{"compound": "α-Al2O3", "space_group": "R-3c", "system": "interstitial Ni, net spin 1 μB at charge -1 and 0 μB at charge -2", "method": "HSE06", "remark": "one charge is never the lowest (negative U); such energies were too low in their lab check", "vertical excitation energy from the defect level to the CBM, initial charge state -2 [eV]": 3.14, "vertical optical emission energy, defect to valence band, charge -2 before capture [eV]": 4.98}
{"compound": "monoclinic gallium oxide", "system": "vacancy-carbon pair (Vac_O–C_O), on the O site with 3 Ga neighbours at a mean 1.91 Å and the O site with 4 Ga neighbours at a mean 2.01 Å, net spin 1 μB at charge +1 and 0 μB at charge 0, in a metastable form at charge 0", "method": "r2SCAN", "remark": "one charge is never the lowest (negative U); a lower electronic state was found; such energies were too low in their lab check", "vertical excitation energy from the defect level to the CBM, initial charge state 0 [eV]": 1.55}
{"compound": "monoclinic hafnium oxide", "space_group": "P2_1/c, No. 14", "system": "vacancy-barium pair (Vac_O–Ba_Hf), on the O site with 3 Hf neighbours at a mean 2.08 Å, net spin 1 μB at charge +1 and 0 μB at charge 0", "method": "DD-r²SCAN", "remark": "one charge is never the lowest (negative U); the host also self-traps holes; such values missed their lab check", "vertical optical ionization energy, hole to the valence band, initial charge state +1 [eV]": 2.58}
{"compound": "β-silicon nitride", "system": "hydrogen-titanium pair (H_i–Ti_Si), net spin 1 μB at charge 0 and 0 μB at charge -1, in a metastable form at charge 0", "method": "HSE06", "remark": "a lower electronic state was found; such energies were too low in their lab check", "vertical excitation energy from the defect level to the CBM, initial charge state -1 [eV]": 5.56, "vertical optical emission energy, defect to valence band, charge -1 before capture [eV]": 0.20}